Simulation summary

Q: What does r²SCAN give for Nb$_{6}$NiSn in Pm$\bar{3}$?
A: The average volume per atom is 17.5 Å³/atom.

Task: estimate the HSE06 result for Ga$_{20}$N$_{22}$O$_{2}$Zn$_{5}$ in Imm2.
Answer: theoretical electronic band gap 2.24 eV